The (110) surface of ZrMo2O8 in Pmn21 was studied in r²SCAN, where its surface energy equals 0.6 J/m2. In1 S1 Sb1 in C2/m, no. 12 was studied in r2SCAN+rVV10, where its density equals 5.05 g/cm³, its energy above competing phases equals 57 meV/atom and its cohesive energy equals 3.27 eV/atom. Within r²SCAN, a (31-2) slab of Sc4 Se1 Te4 in C2/m, no. 12 is found to have a surface energy of 0.4 J/m2. Within r2SCAN+rVV10, the B interstitial in In1 Sb1 Sn1 in P3m1, no. 156 is found to have a binding energy of one added B atom of -1.76 eV, a volume that one added B atom takes up of 9.9 Å³ and a change of the cell's net moment with one B atom added of 0.00 μB. Within r2SCAN+rVV10, a (10-1) slab of C3 Nb1 V5 in C2/m, no. 12 is found to have a surface energy of 3.2 J/m2. Within HSE06, Ga1 Sm1 Te2 in R-3m, no. 166 (remark: 4f levels left out) is found to have a computed least direct gap of 1.32 eV. Within r2SCAN+rVV10, Bi1 Nd2 in I4/mmm, no. 139 (remark: 4f moments left out) is found to have a largest atomic moment of 0.25 μB, a magnetisation of 0.10 T, a size of the spin polarisation at Fermi level of 34 % and a lead of parallel spins over the best other order of 7 meV per magnetic atom. Within r2SCAN+U, a neutral O monovacancy in Cd1 Fe2 O9 P2 in Pnma, no. 62 is found to have a change of the net moment by a vacancy of 0.00 μB. Within r2SCAN+rVV10, Bi2 O6 S1 in Pnma, no. 62 is found to have a net magnetic moment of 0.0 μB/atom. Within r²SCAN, Co1 Hf2 Pd1 in Fm-3m, no. 225 is found to have a computed band gap of 0.0 eV. YCrB4-type YbAlB4 was studied in r²SCAN, where its bulk modulus equals 176 GPa. Within r²SCAN, ordered Mg0.5Zn0.5S in P-4m2, no. 115 is found to have a density of 3.03 g/cm³, an energy above competing phases of 31 meV/atom and a cohesive energy of 3.57 eV/atom. Ca1 Cu4 Zn8 in I4/mmm, no. 139 was studied in r²SCAN, where its bulk modulus equals 99 GPa. A (001) slab of C1 La1 Mo2 Si2 in P4/mmm, no. 123 was studied in RPBE, where its adsorption energy of CO by RPBE equals -0.728 eV. Y5Ir2Te2 in Cmce was studied in r2SCAN+rVV10 (remark: the magnetic order is undecided), where its largest atomic moment equals 0.07 μB, its magnetisation equals 0.05 T and its size of the spin polarisation at Fermi level equals 16 %. Within r²SCAN, La1 Mg1 Na1 O6 W1 in C2/m, no. 12 is found to have an electronic permittivity by r2SCAN of 4.10.